Computed values

With GGA-PBEsol, we obtain for polar orthorhombic Hf₀.₅Zr₀.₅O₂ with Ti substituting for 6.25% of the cations ((001) film at 0% biaxial strain, one quasi-random Hf15Zr15Ti2O64 cell, lowest unconstrained path found for polarization reversal in 32 formula units) (remark: not checked against measurements) an energy barrier for polarization reversal of 30.1 meV per formula unit.
Calculations on W on Ga's site in β-Ga2O3 [C2/m] (in its lowest form at each charge) with HSE (remark: the supercell may bias an open shell's anisotropy; not checked against measurements) yield a change in defect formation energy at -1.5% volumetric strain under hydrostatic deformation, charge state +2, Fermi level at the VBM of 86 meV, a change in defect formation energy at +1.5% volumetric strain under hydrostatic deformation, charge state +2, Fermi level at the VBM of -86 meV, a formation enthalpy change of the defect in charge state +2 with -2% equibiaxial strain in the (001) plane, Fermi energy at the valence-band edge of 139 meV, a formation enthalpy change of the defect in charge state +2 with +2% equibiaxial strain in the (001) plane, Fermi energy at the valence-band edge of 28 meV, a change in defect formation energy at -1% strain under uniaxial stress along [100], charge state +2, Fermi level at the VBM of -20 meV and a change in defect formation energy at +1% strain under uniaxial stress along [100], charge state +2, Fermi level at the VBM of 22 meV.
With PBEsol + Boltzmann transport with electron-phonon scattering, we obtain for Heusler LuCu₂In [Fm3̄m] (remark: the same calculation in r2SCAN missed its lab check) an electron-phonon resistivity ρe-ph at T = 295 K of 13.8 μΩ·cm and a phonon-limited electron mean free path at 295 K, calculated as ρλ divided by the phonon-limited resistivity of 9.55 nm.
With PBE0-D3(BJ) on r2SCAN+rVV10 geometries, we obtain for the reaction Si-C + HF → Si-F + H-C of one molecule with one Si-C bond in amorphous SiBCN network in which 8% of the atoms are hydrogen (simulation cell Si₂₈B₂₄N₅₄C₈H₁₀) (at one 1.77 Å bond picked for a low product, with the attacked Si bonded to 2 N and 1 C, and the leaving C to 1 B and 2 Si at angles of 110° and 117° to the bond) (remark: the glass is a bond-switching model; this glass's gap and easiest reactions may be those of defects; the molecule splits at another bond first; the attacked bond doesn't fully break) a calculated Γ-point electronic gap of the cell in the reaction's final state of 3.93 eV.
Calculations on BuNH2 adsorbed on hydroxylated monoclinic HfO2(-111), with 2.3 terminal OH and 2.3 bridging OH per nm² (coverage 0.76 per nm², intact) with rev-vdW-DF2//r2SCAN+rVV10 (remark: not checked against measurements) yield a ΔE_ads (negative means binding) of -1.53 eV.
Calculations on the gas-phase reaction between MoOCl₃ and HCl yielding the addition product Mo(OH)Cl₄ with PW6B95-D3(BJ)//ωB97X-D3(BJ) (remark: not checked against measurements) yield a ΔH‡ (298 K, doublet path, vs. separated reactants) of 46.9 kJ/mol.
Calculations on tetrakis(dimethylamido)hafnium adsorbed on a full inhibitor layer of tris(dimethylamino)(methyl)silane (bound by SiMe(NMe2)3 + H* → SiC5H15N2* + C2H7N; 1.4 per nm²), less one molecule per cell, on amorphous SiO₂ with 4.1×10¹⁴ OH/cm² (1.45 nm² cell) with transition-state theory on ωB97M-V//r2SCAN+rVV10 (remark: not checked against measurements; one patch of a glass that a learned potential made; the slab has a lower form; with estimated vibrations) yield an Arrhenius desorption activation energy of the intact molecule at 250 °C of 1.14 eV, a log10 of the rate coefficient for molecular desorption in s⁻¹ at 150 °C of 5.5, a log10 of the rate coefficient for molecular desorption in s⁻¹ at 250 °C of 8.1 and a log10 of the rate coefficient for molecular desorption in s⁻¹ at 350 °C of 9.8.
Calculations on the gas-phase DEA reaction SbO(OH) + e⁻ → Sb(OH) + O⁻ with PBE0-D3(BJ)//ωB97X-D3(BJ) (remark: not checked against measurements) yield a 0 K thermochemical threshold energy of 3.24 eV.
Calculations on an O atom (bonded to 2 In and 2 Zn; 3.40 Å from the defect) at interstitial H (charge +1; as a hydroxyl; nearest metals Zn at 2.5 Å, In at 2.5 Å, Ga at 2.6 Å, Zn at 2.7 Å and Zn at 3.0 Å) in amorphous oxide with a metal composition of In:Ga:Zn = 5:1:6 with LAK on r2SCAN geometries (remark: such values missed their lab check; a learned potential made the glass; includes a lasting rearrangement of the glass) yield an oxygen-17 quadrupolar coupling C_Q of -1.45 MHz.
Calculations on an O atom (bonded to 1 Ga and 3 Zn; 3.99 Å from the defect) at interstitial H (charge -1; as H on metal; nearest metals Zn at 1.6 Å, Zn at 1.7 Å, Zn at 2.9 Å, Ga at 3.0 Å and Zn at 3.2 Å) in gallium zinc oxide (amorphous, 1 Ga per 2 Zn) with LAK on r2SCAN geometries (remark: such values missed their lab check; a learned potential made the glass; usually not the lowest form at this charge) yield an oxygen-17 quadrupolar coupling C_Q of 2.97 MHz.
Calculations on acetylacetone (enol) adsorbed on bare Mo(110) (coverage 0.89 per nm², intact) with RPA@PBEsol//r2SCAN+rVV10 (remark: not checked against measurements) yield a ΔE_ads (negative means binding) of -2.30 eV.
With LAK on r2SCAN geometries, we obtain for an O atom (bonded to 2 In and 2 Ga; 3.59 Å from the defect) at an O vacancy holding one H (charge +1; as H on metal; the missing O was bonded to 3 In and 1 Ga; nearest metals Ga at 1.8 Å, In at 2.3 Å, In at 2.4 Å, In at 2.8 Å and In at 3.7 Å) in indium gallium oxide (amorphous, 3 In per 1 Ga) (remark: such values missed their lab check; a learned potential made the glass) an oxygen-17 quadrupolar coupling C_Q of 1.93 MHz.
Calculations on the aqueous cleavage of the Si-O bond of SiF3-OSiH3 (a cluster model of SiO2) by water (helped by F⁻) (3 further explicit waters, etchant at 1 mol/L, associative path) with B3LYP-D4/C-PCM (remark: this method missed its lab check) yield a free energy difference at 25 °C between the two points that fix the ωB97M-V barrier (upper minus lower) of 46.8 kJ/mol.
With DD-PBE0, we obtain for hydrogen interstitial (H_i) in a-InGaZnO₄ quenched at a rate of 270 K/ps (168-atom sample no. 8, Fermi level at the conduction band minimum, against ½H2) (remark: a learned potential made the glass; not checked against measurements; includes a lasting rearrangement of the glass) a defect formation energy at the lowest-energy site (q = -1, OH beside two trapped electrons) of -0.73 eV.
Calculations on the reaction Mo(NMe2)4 → C8H23MoN4* + H* (by C-H scission, on the surface's metal atoms; Mo(NMe2)4 = tetrakis(dimethylamido)molybdenum) on TiN (100), bare (1.16 nm² cell, gas at 10 Pa) with transition-state theory on optB88-vdW//r2SCAN+rVV10 (remark: r2SCAN+rVV10 missed its lab check on sticking probabilities; crowded by its periodic images; other bonds change too; the path was followed in a higher electronic state) yield a log kb (base 10, backward reaction, s⁻¹) at 250 °C of 6.5.
Calculations on Si₃H₈ on Si-terminated tetragonal MoSi₂(112) with 12.1 preadsorbed O atoms per nm² (1.24 nm² cell) with RPBE//rev-vdW-DF2 (remark: the same calculation in rev-vdW-DF2 missed its lab check on clean surfaces; the surface itself rearranges; the layer has a lower arrangement that the search missed; may include a further rebuilding of the surface) yield a binding energy to the surface (negative if bound) of 0.26 eV.
Calculations on the gas-phase reaction Lu(OiPr)3 → LuH(OiPr)2 + Me2CO with ωB97M-V//PBE0-D3(BJ) (remark: not checked against measurements; the saddle lies below the separated products) yield a ΔH‡_298K for a single step of 99.4 kJ/mol, a one-step free-energy barrier, ΔG‡, at T = 298 K and p = 1 bar of 105 kJ/mol, a one-step free-energy barrier, ΔG‡, at T = 500 K and p = 1 bar of 108 kJ/mol and a one-step free-energy barrier, ΔG‡, at T = 700 K and p = 1 bar of 111 kJ/mol.
Calculations on V_Si at a 90° Shockley partial in silicon (Si) [Fd3̄m] (Burgers vector 1/6⟨112⟩, line along ⟨110⟩, glide plane (111), core structure: glide set, with the single-period reconstruction, one defect per 15.4 Å of line) with HSE06 on r2SCAN geometries (remark: the same calculation in r2SCAN missed its lab check) yield a dislocation binding energy for a Fermi level 0.1 eV above the valence band maximum, positive if attractive of 2.70 eV and a dislocation binding energy for a Fermi level 0.98 eV above the valence band maximum, positive if attractive of 2.50 eV.
Calculations on a free-standing wire, 0.95 nm across and running along [100], of titanium disilicide (TiSi₂) [Fddd] (with a the shortest axis and c the longest, 24 atoms per repeat, as Ti8Si16, 300 K, current along the wire) with r²SCAN (remark: not checked against measurements; partly reconstructed from the ideal cut; magnetic here, unlike the bulk, perhaps spuriously; functionals differ widely on its moments; its moments gain little, and may vanish with more k-points) yield a ballistic conductance Gb with EF shifted by -0.2 eV of 2.21 G₀, a ballistic conductance Gb with EF shifted by -0.1 eV of 1.79 G₀, a ballistic conductance Gb with EF shifted by +0.1 eV of 2.87 G₀ and a ballistic conductance Gb with EF shifted by +0.2 eV of 3.35 G₀.
Calculations on the gas-phase reaction Hf(NEt2)4 → Hf(NEt2)3 + NEt2 with a collision-limit estimate on ωB97M(2)//PBE0-D3(BJ) (remark: not checked against measurements) yield a log10(k∞,max/s⁻¹) at 200 °C of -23.0, a log10(k∞,max/s⁻¹) at 300 °C of -15.4 and a log10(k∞,max/s⁻¹) at 400 °C of -10.0.
Calculations on AuCu3-type YIn3 [Pm-3m] (r2SCAN structure) with GGA-PBEsol yield a Fermi velocity averaged over the Fermi surface of 9.12 ×10⁵ m/s.
Calculations on the reaction CH3C(O)O* → CH2C(O)O* + H* on Ru(10-11) with RPBE//rev-vdW-DF2 (remark: not checked against measurements) yield a reaction energy with each species adsorbed separately of 0.47 eV.
With ωB97X-D3(BJ), we obtain for gaseous Ru(cod)(CO)2⁻ (doublet, anion of: dicarbonyl(1,5-cyclooctadiene)ruthenium) a charge on the Ru atom from Hirshfeld population analysis (HPA) of 0.22 e, a Hirshfeld charge on the 1,5-cyclooctadiene ligand of -0.67 e, a min. signed Hirshfeld charge on one CO ligand of -0.28 e, a max. signed Hirshfeld charge on one CO ligand of -0.27 e, a net Hirshfeld spin population at the Ru site of 0.25 and a Hirshfeld spin population on the 1,5-cyclooctadiene ligand of 0.31.
With rev-vdW-DF2, we obtain for MoO₂(HBr)NBr adsorbed on the Mo/N-terminated (001) surface of β-Mo₂N a shortest bond between an Mo atom of the adsorbate and an Mo atom of the surface of 2.69 angstrom, a shortest Br–Mo bond length between adsorbate and surface of 2.60 angstrom, a shortest N–Mo bond length between adsorbate and surface of 1.75 angstrom, a shortest O–Mo bond length between adsorbate and surface of 1.98 angstrom, a maximum Mo-Br bond length within the adsorbate of 2.90 angstrom and a bromine–hydrogen bond length in the adsorbate of 1.44 angstrom.
With RPBE on rescaled PBEsol geometries, we obtain for the (2 1 1̄) face of tungsten disilicide (WSi₂) (C11b structure, unreconstructed, vicinal to (110), lowest-energy edge termination in PBEsol at midway chemical potentials, whose least coordinated atom is Si with 5 neighbours, stoichiometric) (remark: not checked against measurements) a specific surface energy of 2.14 J/m2.
Calculations on gaseous Cu(PF3) (name: (trifluorophosphine)copper) with ωB97M-V without VV10//ωB97X-D3(BJ) (remark: not checked against measurements) yield an α_iso (static, electronic) of 11.5 Å3.
Calculations on gaseous CoCp(C2H4)2 with ωB97M-V//PBE0-D3(BJ) yield an electronic ground-state spin multiplicity of 1.
Calculations on the gas-phase dissociation LaCl3(NHMe2)⁺ (in loosely held pieces) → LaCl2(NHMe2) + Cl⁺ with ωB97M-V//ωB97X-D3(BJ) (remark: not checked against measurements) yield a dissociation energy at 0 K of 9.89 eV.
Calculations on an N atom (bonded to 2 Si at 1.73 to 1.78 Å and 1 Ga at 2.01 Å; 2.7 Å from the defect's centre; 1.4 Å into the amorphous Si3N4 from the interface at the metal face (0001) of Al0.25Ga0.75N) at interstitial H (charge -1; 0.9 Å into the amorphous Si3N4 from the interface at the metal face (0001) of Al0.25Ga0.75N) in a stack of polar-oriented Al₀.₂₅Ga₀.₇₅N with Si₃N₄ overlayers with HSE06 ΔSCF (remark: atoms' shifts narrowly missed their lab check; one small model of the interface; a bond of the stack has broken; includes this model's interface dipole) yield a N 1s core-level shift (CLS) from the mean binding energy inside the Al₀.₂₅Ga₀.₇₅N in the absence of the defect of -0.49 eV.
Calculations on Al at the Σ3 (112)[1-10] symmetric tilt grain boundary in fcc Cu (substituting for Cu, 1.6 solute atoms per nm²) with r2SCAN + Landauer transport (remark: this method missed its lab check on pure metals' clean boundaries; may not be converged) yield a solute-induced increase in specific grain boundary resistance of 0.029 fΩ m², an AR of 0.134 fΩ m², a R̄ of 13.1 % and a Landauer conductance per unit area of 0.9792 ×10¹⁵ S/m².
Calculations on the reaction of the HF₂⁻ anion with GeH₂(SiH₃)–SiH₃ (model compound for SiGe) that cleaves the Ge–Si linkage in water (3 further explicit waters, etchant at 1 mol/L, direct path with no adduct) with ωB97M-V/C-PCM//B3LYP-D4 (remark: this method missed its lab check; ωB97M-V's barriers for Ge and SiGe are far above those from measured etch rates) yield an overall free-energy barrier ΔG‡ (25 °C, largest climb from the reactants or any earlier minimum) of 167.9 kJ/mol and a lg(k/s⁻¹) per bond from Eyring theory at 25 °C and c(etchant) = 1 mol/L of -16.6.
With PBE0-D3(BJ), we obtain for the gas-phase reaction Zn(CF3)Cl → ZnCl + CF3 (remark: the same calculation in ωB97M-V missed its lab check) a bond strength as the dissociation enthalpy at T = 298 K of 278.1 kJ/mol and a reaction entropy change at 298 K, 1 bar of 164 J/(mol K).